wurtzite gallium nitride in #186, As substitutional on N complexed with a Li substitutional on Ga, charge +1, spin 1/2, about C1 symmetry, nucleus: Ga with 4 N at 1.91 to 2.26 Å and 1 Li at 2.51 Å, 4.02 Å from the atom with the most spin; r2SCAN on HSE06 geometries (remark: a lower, rearranged state exists; the isotropic part lacks core polarization; in a test radical the isotropic part was over 25% off the all-electron value); Fermi contact term for ⁶⁹Ga 21.8 MHz; axial hyperfine coupling constant b of ⁶⁹Ga (with A∥ = a + 2b) 2.58 MHz